Computed values

Ti4SSe5Te2 in Pm; r2SCAN+rVV10; calculated bandgap 0.00 eV
orthorhombic Ba1 O6 Sr1 Ti1 Zr1 in Pmm2, orthorhombic, under biaxial strain of +1.5% in the (001) plane; HSEsol; calculated bandgap 3.77 eV
tetragonal Na2 Nb1 O6 Ta1 in P4/mmm, tetragonal, under biaxial strain of -4.5% in the (001) plane; PBE0@PBE; calculated bandgap 4.44 eV
orthorhombic Ba1 C1 Co2 N1 in Fmmm, orthorhombic; DFT-PBEsol; calculated bandgap 0.00 eV
orthorhombic Ge2 Si1 in Pmn21, orthorhombic, -1.5% uniaxial strain parallel to [001]; rev-vdW-DF2; calculated bandgap 0.30 eV
PtCu in P3m1, +2.25% biaxial strain in the (0001) plane; DFT (LDA); calculated bandgap 0.00 eV
molybdomenite (PbSeO3), under biaxial strain of +1.6% in the (001) plane; HSE06@PBE; calculated bandgap 3.84 eV; vs measured: unstrained PbSeO3 (P21/m): band gap 3.17 eV
rhombohedral Mg1 Os1 P2 in R3m, rhombohedral; DFT (LDA); calculated bandgap 0.00 eV